Simulation summary

Task: estimate the r²SCAN, over all directions result for Cd4BeTe5 (No. 82).
Answer: CBM effective mass 0.13 m_e

Task: estimate the r²SCAN result for Ac (No. 194) (ISPIN = 1).
Answer: E_f 0.00 eV/atom

Q: What does GW (G0W0@r²SCAN) give for Ga2SnTe (No. 122) (start: r²SCAN)?
A: The calculated Eg is 0.63 eV.

Q: What does RPBE give for the (110) surface of NiTi2O5 (Cmcm)?
A: The DFT-RPBE adsorption energy E_ads of H is -0.22 eV.

Task: estimate the r²SCAN+rVV10 result for Hf6Cu7Zn16 (No. 225).
Answer: E_f -0.24 eV/atom

Task: estimate the r²SCAN result for Ba4Sn3O10 (No. 64).
Answer: net magnetic moment μ 0.00 μB per atom

Task: estimate the r²SCAN result for RbBaMn4As4 (No. 123).
Answer: largest local moment 3.87 Bohr magnetons, magnetisation μ0M 0.00 T, absolute DOS spin polarization at EF 0.00 % and lowest energy among non-FM spin configurations, referenced to FM -302 meV per magnetic atom

Task: estimate the the study of a defect (r²SCAN+rVV10, against HSE06's band edges) result for P_Se in ordered W0.75Mo0.25Se2 (No. 187).
Answer: defect formation energy at mid-gap under the most favorable growth conditions 0.60 eV

Q: What does r²SCAN+rVV10 give for CuZn2GaSe4 (No. 82)?
A: The net magnetic moment μ is 0.00 μB per atom.

Q: What does r²SCAN+rVV10 give for MgIn (P4/mmm)?
A: The net magnetic moment μ is 0.00 μB per atom.

Q: What does the study of adsorption in HSE06+D4 (starting from r²SCAN's structures) give for HfTi2N(100) surface (No. 65)?
A: The hydrogen adsorption energy E_ads at the HSE06-D4 level is -1.37 eV, the nitrogen adsorption energy E_ads at the HSE06-D4 level is -3.09 eV and the E_ads(H) − E_ads(N) (HSE06+D4) is 1.72 eV.

Q: What does r²SCAN give for HfRh3B(110) surface (No. 221)?
A: The work function φ is 4.02 eV.

Task: estimate the r²SCAN result for YPd2Ge (No. 62).
Answer: bulk modulus B 127 GPa

Q: What does r²SCAN+rVV10 give for Ni6Sn2B (No. 225)?
A: The modulus of elasticity in shear is 55 GPa and the tensile modulus is 150 GPa.

Task: estimate the HSE result for TlSbCl4 (No. 14).
Answer: calculated Eg 4.02 eV

Q: What does GGA-PBEsol give for Hf3Ti2Ge3(11-22) surface (No. 193)?
A: The γ_surf is 2.16 J/m2.

Task: estimate the evGW0 from r²SCAN result for double perovskite Ba2InNbO6.
Answer: Eg^dir (evGW₀) 5.91 eV

Task: estimate the r²SCAN result for NdNiGe2(110) surface (No. 63) (ISPIN = 1).
Answer: γ_surf 1.22 J/m2

Task: estimate the r²SCAN result for the (105) surface of Ba3Sr4O7 (Immm).
Answer: γ_surf 0.57 J/m2

Task: estimate the r²SCAN result for PtSc7Hf16N16 (Fmmm) (no spin).
Answer: mass density 10.63 g/cm³, cohesive energy 6.80 eV/atom and electronic density of states at the Fermi level N(EF) 0.389 per eV per atom

Task: estimate the the study of adsorption in HSE06 (starting from r²SCAN's structures) result for the (0001) surface of MoGe2 (P6222).
Answer: HSE06 adsorption energy of CO -2.04 eV

Task: estimate the GGA-PBEsol result for Hf3AlC (Cmcm).
Answer: cell volume per atom 17.0 Å^3/atom

Experimentally, GaAs (F-43m) has a bulk modulus of 75.5 GPa.
Task: estimate the r²SCAN result for zinc-blende GaAs (F-43m).
Answer: bulk modulus B 72 GPa

Task: estimate the r²SCAN result for phenakite-type Be2GeO4(21-31) surface (remark: about 0.9 eV less on a face of like energy).
Answer: electron affinity (semilocal DFT) 3.26 eV and ionization potential (semilocal DFT) 8.22 eV